According to DFT-PBEsol, a sheet of SnBr2 has an electron affinity of 4.3 eV.
At the PET-OMAD-S+D3(BJ) (machine-learned potential) level, InGa2Sb3 (I-4m2) (+2.4% biaxial strain in the (100) plane, other dimensions held) (remark: without LO-TO splitting) shows a top optical phonon of 204 cm⁻¹.
At the DFT (LDA) level, NiPd₂CoGe₄ (Pm, #6) (at 9 GPa) shows a volume of 13 Å³ per atom.
At the HSE06@PBE level, GaAlB₄N₆ (Pm, #6) (-2% biaxial strain in the (001) plane) shows a calculated smallest direct gap of 3.975 eV.
According to DFT (LDA), Li₃SbO₄ (P4̄3m, #215) has a lowest optical phonon at the zone centre (negative if imaginary) of -176.8 cm⁻¹.
At the DFT-PBE level, wurtzite InSb (P63mc) shows a lowest optical phonon at the zone centre (negative if imaginary) of 30.01 cm⁻¹.
At the DFT-PBE level, Ga₇P₆As (Imm2, #44) (+2% uniaxial strain along [100], other dimensions held) shows a mean electron mass of 0.08 electron masses.
According to DFT-PBEsol, LuYSi₂O₇ (C2, #5) has a volume of 13 Å³ per atom.